Calculated properties

formula & system & method & remark & result \\
\hline
amorphous Si$_3$N$_4$, surface groups: 4.3 NH$_2$/nm² + 4.3 NH/nm² & reaction [C2HN3]H* + RuO4 → [C2HN3]ORuO2(OH)* at a full inhibitor layer of 1,2,4-triazole (bound by triazole + NH2* → C2H2N3* + NH3; 3.4 per nm²), 1.16 nm² cell, gas at 10 Pa & transition-state theory on HSE06-D3(BJ)//r2SCAN+rVV10 & not checked against measurements; its edge-sharing tetrahedra may be unusually reactive; one patch of a glass that a learned potential made; the slab has a lower form; with estimated vibrations & log₁₀ of the net reaction rate per surface site (s⁻¹) at 150 °C, side reactions ignored -7.1; log₁₀ of the net reaction rate per surface site (s⁻¹) at 250 °C, side reactions ignored -5.7; log₁₀ of the net reaction rate per surface site (s⁻¹) at 350 °C, side reactions ignored -4.7 \\
bare Cu(111) & reaction Hf(NMe2)4 → Hf(NMe2)3* + NMe2* (Hf(NMe2)4 = tetrakis(dimethylamido)hafnium) at a full inhibitor layer of hexafluoroacetylacetone (enol) (bound by Hhfac → C5HO2F6* + ½ H2; 2.7 per nm²), 1.48 nm² cell, gas at 10 Pa & transition-state theory on rev-vdW-DF2//r2SCAN+rVV10 & not checked against measurements; from a constrained structure, not a true saddle; the inhibitors move aside, over an unknown barrier; the product can fall back, so it assumes a further step that takes 1 s; with estimated vibrations & log₁₀ of the net reaction rate per surface site (s⁻¹) at 150 °C, side reactions ignored -35.3; log₁₀ of the net reaction rate per surface site (s⁻¹) at 250 °C, side reactions ignored -32.1; log₁₀ of the net reaction rate per surface site (s⁻¹) at 350 °C, side reactions ignored -29.9 \\
a-SiO$_2$ slab with 4.1 surface OH per nm² & reaction O-[C3H9Si]* + Mo(NtBu)2(NMe2)2 → O-Mo(NtBu)2(NMe2)* + [C3H9Si]NMe2 (Mo(NtBu)2(NMe2)2 = bis(tert-butylimido)bis(dimethylamido)molybdenum) at a full inhibitor layer of (dimethylamino)trimethylsilane (bound by SiMe3(NMe2) + H* → SiC3H9* + C2H7N; 2.8 per nm²), 1.45 nm² cell, gas at 10 Pa & transition-state theory on rev-vdW-DF2//r2SCAN+rVV10 & not checked against measurements; from a constrained structure, not a true saddle; one patch of a glass that a learned potential made; the slab has a lower form; with estimated vibrations & log₁₀ of the net reaction rate per surface site (s⁻¹) at 150 °C, side reactions ignored -32.7; log₁₀ of the net reaction rate per surface site (s⁻¹) at 250 °C, side reactions ignored -28.0; log₁₀ of the net reaction rate per surface site (s⁻¹) at 350 °C, side reactions ignored -24.8 \\
bare (0001) face of ruthenium & reaction NH3 → NH2* + H*, 1.01 nm² cell, gas at 10 Pa & transition-state theory on optB88-vdW//r2SCAN+rVV10 & r2SCAN+rVV10 missed its lab check on sticking probabilities; assumes that the H is carried off & log₁₀ of the net reaction rate per surface site (s⁻¹) at 150 °C, side reactions ignored -0.7; log₁₀ of the net reaction rate per surface site (s⁻¹) at 250 °C, side reactions ignored 0.9; log₁₀ of the net reaction rate per surface site (s⁻¹) at 350 °C, side reactions ignored 1.0; log₁₀ of the net reaction rate per surface site (s⁻¹) at 450 °C, side reactions ignored 1.1 \\
a-TiO$_2$ slab with 4.1 surface OH per nm² & reaction O-H* + Ru(tmm)(CO)3 → O-Ru(CO)3(tmm·H)* (Ru(tmm)(CO)3 = tricarbonyl(trimethylenemethane)ruthenium) at a full inhibitor layer of butylphosphonic acid (bound by BuPO3H2 + OH* → PC4H10O3* + H2O; 3.4 per nm²), 1.46 nm² cell, gas at 10 Pa & transition-state theory on HSE06-D3(BJ)//r2SCAN+rVV10 & not checked against measurements; from a constrained structure, not a true saddle; one patch of a glass that a learned potential made; the final products' energy is unknown; with estimated vibrations & log₁₀ of the net reaction rate per surface site (s⁻¹) at 150 °C, side reactions ignored -63.8; log₁₀ of the net reaction rate per surface site (s⁻¹) at 250 °C, side reactions ignored -51.8; log₁₀ of the net reaction rate per surface site (s⁻¹) at 350 °C, side reactions ignored -43.6 \\
bare (110) face of tungsten & reaction Hf(MeCp)2Me(OMe) → C14H19HfO* + H* (by C-H scission; Hf(MeCp)2Me(OMe) = methoxo(methyl)bis(methylcyclopentadienyl)hafnium) at a full inhibitor layer of acetylacetone (enol) (bound by Hacac → C5H7O2* + ½ H2; 2.7 per nm²), 1.48 nm² cell, gas at 10 Pa & transition-state theory on optB88-vdW//r2SCAN+rVV10 & not checked against measurements; an unconfirmed saddle; assumes that the H is carried off; with estimated vibrations & log₁₀ of the net reaction rate per surface site (s⁻¹) at 150 °C, side reactions ignored -14.1; log₁₀ of the net reaction rate per surface site (s⁻¹) at 250 °C, side reactions ignored -12.2; log₁₀ of the net reaction rate per surface site (s⁻¹) at 350 °C, side reactions ignored -10.9 \\
H–Si(110) (every top-layer Si singly H-terminated) & reaction PH2(tBu) → PH(tBu)* + H* (opening one of the surface's Si-Si bonds; PH2(tBu) = (tert-butyl)phosphine), 1.25 nm² cell, gas at 10 Pa & transition-state theory on r2SCAN+rVV10 & this method missed its lab check on sticking probabilities; the product can fall back, so it assumes a further step that takes 1 s & log₁₀ of the net reaction rate per surface site (s⁻¹) at 150 °C, side reactions ignored -15.9; log₁₀ of the net reaction rate per surface site (s⁻¹) at 250 °C, side reactions ignored -14.8; log₁₀ of the net reaction rate per surface site (s⁻¹) at 350 °C, side reactions ignored -14.5; log₁₀ of the net reaction rate per surface site (s⁻¹) at 450 °C, side reactions ignored -14.2 \\
bare Mo(110) & reaction Mo(CO)6 → Mo(CO)5* + CO* at a full inhibitor layer of ethanethiol (bound by EtSH → C2H5S* + ½ H2; 5.9 per nm²), less one molecule per cell,, 1.54 nm² cell, gas at 10 Pa & transition-state theory on optB88-vdW//r2SCAN+rVV10 & not checked against measurements; from a constrained structure, not a true saddle; the inhibitors move aside, over an unknown barrier; the top may be a constrained point on the way into the layer; with estimated vibrations & log₁₀ of the net reaction rate per surface site (s⁻¹) at 150 °C, side reactions ignored -13.4; log₁₀ of the net reaction rate per surface site (s⁻¹) at 250 °C, side reactions ignored -11.2; log₁₀ of the net reaction rate per surface site (s⁻¹) at 350 °C, side reactions ignored -9.6 \\
a-Al$_2$O$_3$ slab with 7.2 surface OH per nm² & reaction O-H* + Hf(NMe2)4 → O-Hf(NMe2)3* + HNMe2 (Hf(NMe2)4 = tetrakis(dimethylamido)hafnium) at a full inhibitor layer of bis(dimethylamino)dimethylsilane (bound by SiMe2(NMe2)2 + H* → SiC4H12N* + C2H7N; 1.8 per nm²), less one molecule per cell,, 1.11 nm² cell, gas at 10 Pa & transition-state theory on rev-vdW-DF2//r2SCAN+rVV10 & not checked against measurements; crowded by its periodic images; one patch of a glass that a learned potential made; other bonds change too; the slab has a lower form; with estimated vibrations & log₁₀ of the net reaction rate per surface site (s⁻¹) at 150 °C, side reactions ignored 4.1; log₁₀ of the net reaction rate per surface site (s⁻¹) at 250 °C, side reactions ignored 4.1; log₁₀ of the net reaction rate per surface site (s⁻¹) at 350 °C, side reactions ignored 4.0 \\
amorphous Ta2O5 with 4.7 OH per nm² & reaction [C2H5O]* + Hf(NMe2)4 → NMe2* + [C2H5O]Hf(NMe2)3 (Hf(NMe2)4 = tetrakis(dimethylamido)hafnium) at a full inhibitor layer of ethanol (bound by EtOH + OH* → C2H5O* + H2O; 4.7 per nm²), less one molecule per cell,, 1.27 nm² cell, gas at 10 Pa & transition-state theory on ωB97M-V//r2SCAN+rVV10 & not checked against measurements; in the adsorbed product the ligand only bridges to the surface; no saddle was found; one patch of a glass that a learned potential made; the products lie above the transition state; the slab has a lower form; with estimated vibrations & log₁₀ of the net reaction rate per surface site (s⁻¹) at 150 °C, side reactions ignored 1.7; log₁₀ of the net reaction rate per surface site (s⁻¹) at 250 °C, side reactions ignored 4.0; log₁₀ of the net reaction rate per surface site (s⁻¹) at 350 °C, side reactions ignored 4.0 \\
pristine (100) surface of TiN & reaction HexSH → C6H13S* + H* (by S-H scission, with the H going to the surface's N; HexSH = hexanethiol), 1.16 nm² cell, gas at 10 Pa & transition-state theory on optB88-vdW//r2SCAN+rVV10 & r2SCAN+rVV10 missed its lab check on sticking probabilities; crowded by its periodic images; the product can fall back, so it assumes a further step that takes 1 s & log₁₀ of the net reaction rate per surface site (s⁻¹) at 150 °C, side reactions ignored -0.6; log₁₀ of the net reaction rate per surface site (s⁻¹) at 250 °C, side reactions ignored -2.8; log₁₀ of the net reaction rate per surface site (s⁻¹) at 350 °C, side reactions ignored -4.7; log₁₀ of the net reaction rate per surface site (s⁻¹) at 450 °C, side reactions ignored -6.1 \\
a-HfO$_2$ slab with 6.7 surface OH per nm² & reaction O-H* + HfCp2Cl2 → O-Hf(C5H5)Cl2* + CpH (HfCp2Cl2 = dichlorobis(cyclopentadienyl)hafnium) at a full inhibitor layer of butanethiol (bound by BuSH + OH* → C4H9S* + H2O; 3.3 per nm²), 1.19 nm² cell, gas at 10 Pa & transition-state theory on optB88-vdW//r2SCAN+rVV10 & not checked against measurements; a surface atom is drawn up, over an unknown barrier; from a constrained structure, not a true saddle; one patch of a glass that a learned potential made; with estimated vibrations & log₁₀ of the net reaction rate per surface site (s⁻¹) at 150 °C, side reactions ignored -16.7; log₁₀ of the net reaction rate per surface site (s⁻¹) at 250 °C, side reactions ignored -14.0; log₁₀ of the net reaction rate per surface site (s⁻¹) at 350 °C, side reactions ignored -12.1 \\
amorphous WO$_3$ surface bearing 4.1 OH groups per square nanometer, a model of the native oxide on W metal & reaction OH* + Hacac → acac* + H2O (Hacac = acetylacetone (enol)), 1.46 nm² cell, gas at 10 Pa & transition-state theory on rev-vdW-DF2//r2SCAN+rVV10 & this method missed its lab check on sticking probabilities; one patch of a glass that a learned potential made; other bonds change too; with estimated vibrations & log₁₀ of the net reaction rate per surface site (s⁻¹) at 150 °C, side reactions ignored -7.2; log₁₀ of the net reaction rate per surface site (s⁻¹) at 250 °C, side reactions ignored -6.2; log₁₀ of the net reaction rate per surface site (s⁻¹) at 350 °C, side reactions ignored -5.4; log₁₀ of the net reaction rate per surface site (s⁻¹) at 450 °C, side reactions ignored -4.8 \\
Cu$_2$O(100) with 5.6×10¹⁴ cm⁻² bridging OH (copper native oxide model) & reaction MoF6 → MoF5* + F*, 1.43 nm² cell, gas at 10 Pa & transition-state theory on optB88-vdW//r2SCAN+rVV10 & r2SCAN+rVV10 missed its lab check on sticking probabilities; a spin crossing wasn't calculated; a structure isn't fully relaxed; an electron probably moves on adsorption; the adsorbed molecule is an ion; the product can fall back, so it assumes a further step that takes 1 s; with estimated vibrations & log₁₀ of the net reaction rate per surface site (s⁻¹) at 150 °C, side reactions ignored -6.9; log₁₀ of the net reaction rate per surface site (s⁻¹) at 250 °C, side reactions ignored -5.9; log₁₀ of the net reaction rate per surface site (s⁻¹) at 350 °C, side reactions ignored -5.7; log₁₀ of the net reaction rate per surface site (s⁻¹) at 450 °C, side reactions ignored -6.6 \\
wurtzite-structure (B4) CoO(0001) with 5.7 bridging OH per nm², standing in for the native oxide of cobalt & reaction [C5H7O2]* + HfCl4 → Cl* + [C5H7O2]HfCl3* at a full inhibitor layer of acetylacetone (enol) (bound by Hacac + OH* → C5H7O2* + H2O; 2.8 per nm²), 1.40 nm² cell, gas at 10 Pa & transition-state theory on rev-vdW-DF2//r2SCAN+rVV10 & not checked against measurements; from a constrained structure, not a true saddle; other bonds change too; this method nearly closes the oxide's gap; with estimated vibrations & log₁₀ of the net reaction rate per surface site (s⁻¹) at 150 °C, side reactions ignored 4.1; log₁₀ of the net reaction rate per surface site (s⁻¹) at 250 °C, side reactions ignored 4.1; log₁₀ of the net reaction rate per surface site (s⁻¹) at 350 °C, side reactions ignored 3.9 \\
bare Pt(111) & reaction H2 → H* + H*, 1.07 nm² cell, gas at 10 Pa & transition-state theory on rev-vdW-DF2//r2SCAN+rVV10 & r2SCAN+rVV10 missed its lab check on barriers; assumes that the H is carried off; its electronic state is in doubt; no saddle was found & log₁₀ of the net reaction rate per surface site (s⁻¹) at 150 °C, side reactions ignored 5.3; log₁₀ of the net reaction rate per surface site (s⁻¹) at 250 °C, side reactions ignored 5.2; log₁₀ of the net reaction rate per surface site (s⁻¹) at 350 °C, side reactions ignored 5.2; log₁₀ of the net reaction rate per surface site (s⁻¹) at 450 °C, side reactions ignored 5.1 \\